DFT results

At the r²SCAN+rVV10 level, WF$_{6}$ on an a-HfO$_{2}$ surface with an OH density of 6.7 nm⁻² (undissociated, 0.84 molecules/nm²) (remark: partly dissociated, with a bond stretched by over 18%; one small patch, and a learned potential made the glass; a bond of the surface opens) shows a shortest interfacial F-Hf bond, adsorbate F to substrate Hf of 2.13 Å, a shortest interfacial W-O bond, adsorbate W to substrate O of 1.76 Å, a d$_{min}$(H···F) for O-H···F hydrogen bonds donated by the surface of 1.58 Å and a largest W-F bond length change upon adsorption of 0.342 Å.